First-principles data

| Crystal | Space group | Theory | Result |
|---|---|---|---|
| tetragonal Au2CdSnSe4 | I-42m, no. 121 | MS-B86bl | calculated energy gap 0.00 eV |
| orthorhombic Al3N2P | Imm2, no. 44 | r2SCAN | atomic volume 13.1 Å³ per atom |